Computed values

At the GGA-PBE level, AuSbO2 (R-3m) shows a theoretical density of 6.302 g/cm3, an average distance from each atom to its closest neighbor of 2.432 Å, an a of 3.262 Å, a lattice parameter c of 30.08 Å and a Sb-site bond length averaged over the 6 nearest neighbours of 2.155 Å.

According to GGA-PBEsol, zinc-blende Si0.5Sn0.5 has a theoretical density of 4.530 g/cm3, an average distance from each atom to its closest neighbor of 2.595 Å, an a of 5.993 Å and a shortest distance between tin and a neighbouring atom of 2.595 Å.

According to GGA-PBEsol, ordered Ga0.25Al0.75 (Cmmm, #65) has a theoretical density of 3.818 g/cm3, an average distance from each atom to its closest neighbor of 2.830 Å, an a of 5.660 Å, a unit cell dimension b of 7.930 Å, a lattice parameter c of 2.920 Å and a Ga-site bond length averaged over the 12 nearest neighbours of 2.852 Å.

According to GGA-PBEsol, Al2CHf4N (P-3m1, #164) has a theoretical density of 10.43 g/cm3, an average distance from each atom to its closest neighbor of 2.409 Å, an a of 3.206 Å, a lattice parameter c of 14.20 Å and a Hf-site bond length averaged over the 3 nearest neighbours of 2.231 Å.